Computed values

Task: estimate the GGA-PBEsol result for a SnGeO4(100) slab (space group Cmmm) (film 12.9 angstroms in thickness).
Answer: ionization potential 7.99 eV

Q: What does PBE0 give for K3SbS4 (space group Cmc21)?
A: The calculated band gap is 4.04 eV.

Q: What does GGA-PBE give for a (001)-oriented slab of CuNi3Sn2 (t_film ≈ 13 Å, surface ∥ parent {001}_tet, In replacing the outermost Sn)?
A: The mean distance to the nearest neighbour is 2.537 Å, the height between the outermost atoms is 10.52 Å and the distance from a replaced site to the nearest atom of the rest of the film is 2.677 Å.

Task: estimate the r2SCAN0+D4 result for Hg3BiSbS2Cl8 (space group Cm).
Answer: calculated band gap 4.68 eV